Al_Ru substitution at the CSL Σ9 (221)[1-10] symmetric tilt boundary in RuAl (CsCl structure), one antisite atom per 0.80 nm² by RPBE (remark: not checked against measurements) -> segregation energy from a substitutional site in bulk RuAl (negative if bound) (most stable site) -0.85 eV